Within harmonic transition-state theory on optB88-vdW//rev-vdW-DF2, Al(C₂H₅)₃* → Al(C₂H₅)₂* + C₂H₅* over RhAl(110) terminated by Al and Rh, Cl precoverage 5.9 nm⁻² (1.01 nm² cell) (remark: the same calculation in rev-vdW-DF2 missed its lab check on clean surfaces' barriers; the saddle has no imaginary mode on a rigid slab; the layer rearranges into a higher form than its reference, and a lower one may exist; any barrier to entering the layer is left out; may be too fast, as any rise to the separated fragments isn't counted) is found to have a log10 γ (reaction probability per gas-phase collision with the surface, no blocking by the layer, 300 °C) of -0.3.